First-principles data

At the rev-vdW-DF2 level, the band of the O-H stretch of OH bonded to Hf (the 2nd highest in wavenumber of 3 such; one mode per cell) at the reacting site before the step Hf-O-H* + GaMe3 → Hf-O-GaMe2* + CH4 (earlier: HfCl4 binds at O-H and loses Cl as HCl, then H2O replaces the grafted group's Cl with OH, releasing HCl (three times)) on (101) surface of α-cristobalite SiO2 with 4.9 Q³ silanols/nm² (in-plane cell area of 1.6 nm²) (remark: such values missed their lab check in r2SCAN+rVV10) shows a harmonic wavenumber of 3728 cm-1.